crystal & symmetry & case & experiment & method & remark & result \\
\hline
Na2GeO3 & Cmc21 & - & - & DFT-PBEsol & - & ΔH$_f$ -1.83 eV/atom \\
strontium copper antimonide SrCuSb & P6$_3$/mmc & (0001) biaxial strain, ε = +3% & - & DFT-PBEsol & - & near-Fermi-level density of states (DOS, window half-width ≈ 0.2 eV) 0.035 states/eV per atom; strain energy 18.20 meV per atom \\
ordered Sn$_{0.75}$Ge$_{0.25}$O$_2$ & Cmmm & - & - & LDA (VWN) & - & calculated VBM–CBM gap 0.46 eV \\
SnSiO4 & P21/c & at 8 GPa & - & DFT-PBEsol & - & lowest q = 0 optical phonon frequency ν$_{opt}$ (minus sign if imaginary) 137.7 cm-1; direction-averaged optical dielectric constant 3.980; long-wavelength index of refraction (isotropic average) 1.995 \\
yttrium gallium aluminum nitride YGaAl$_2$N$_4$ & C2/m & - & - & DFT-PBEsol & without LO-TO splitting & highest phonon wavenumber at q = 0 (without LO–TO splitting) 702 cm-1 \\
vanadium germanide V$_3$Ge & P6$_3$/mmc & - & V3Ge (cubic, Pm-3n): formation enthalpy = -141.2 kJ/mol (298 K) & DFT-r2SCAN & - & ΔH$_f$ -0.25 eV/atom \\
titanium vanadium oxide TiV$_3$O$_8$ & P2/m & - & - & revTPSS & - & near-Fermi-level density of states (DOS, window half-width ≈ 0.4 eV) 0.417 states/eV per atom; spin polarization near the Fermi level 95.09 %; highest spin moment of any atom 1.160 Bohr magnetons \\
Ni-Fe compound NiFe & R-3m & [0001] axis strained uniaxially by +0.5% & - & DFT-PBEsol & - & average Poisson strain -0.104 % \\
W-Ni compound WNi & P4/mmm & (001) biaxial strain, ε = -1.2% & - & DFT-PBE & without LO-TO splitting & highest phonon wavenumber at q = 0 (without LO–TO splitting) 246 cm-1 \\
Ga$_4$P$_3$N & Cm & - & - & DFT-PBE & - & minimum first-shell distance around Ga 2.043 Å; largest Ga–ligand distance in the first coordination shell 2.430 Å \\
TaSnS4 & - & sheet, +2% biaxial strain in its plane & - & DFT-PBE & - & WF 5.71 eV \\
In$_2$GeSiO$_7$ & Cm & - & - & MACE-MPA-0 (machine-learned potential) & - & lowest q = 0 optical phonon frequency ν$_{opt}$ (minus sign if imaginary) 96.09 cm-1 \\
Mn-Co compound MnCo$_7$ & P4/mmm & - & - & MEAM (force field) & - & isotropic shear modulus μ (Hill approximation) 79.83 GPa; Young's modulus E in the Hill approximation 210.3 GPa; second-order elastic constant C$_{11}$ 270.6 GPa; second-order elastic constant C$_{12}$ 152.9 GPa; second-order elastic constant C$_{13}$ 153.8 GPa; second-order elastic constant C$_{33}$ 265.9 GPa \\
barium aluminum hafnium oxide BaAl$_2$HfO$_6$ & P4/mmm & - & - & DFT-PBEsol & - & calculated min. direct gap 2.535 eV \\
ZnSc$_2$GeO$_6$ & P-6m2 & - & - & DFT-PBEsol & - & ΔH$_f$ -2.49 eV/atom \\
ordered InSe$_{0.75}$S$_{0.25}$ & P3m1 & - & - & DFT (LDA) & - & calculated min. direct gap 0.298 eV \\